r²SCAN on r²SCAN+rVV10 geometries gives a C atom (in C4H14N3Zr; bonded to 3 H and N; one of 4 alike) of the adsorbed product of the step O-Zr(NMe2)3* + NH3 → O-Zr(NH2)(NMe2)2* + HNMe2 (earlier: Zr(NMe2)4 binds at O-H and loses NMe2 as HNMe2) on hydroxylated α-cristobalite SiO2(101) (single silanols, 4.9 OH/nm²) (coverage 0.61 per nm²) (remark: the product may have lower forms) a Bader effective charge of carbon in the ground state of 0.39 e, a net Bader charge of the core-ionized carbon atom, core-hole charge included of -0.77 e, a Bader electrons gained by the adsorbate upon core-hole creation (overestimates the charge transfer) of 0.08 and a range (max − min) of C 1s shifts over like atoms in the initial-state approximation of 0.26 eV.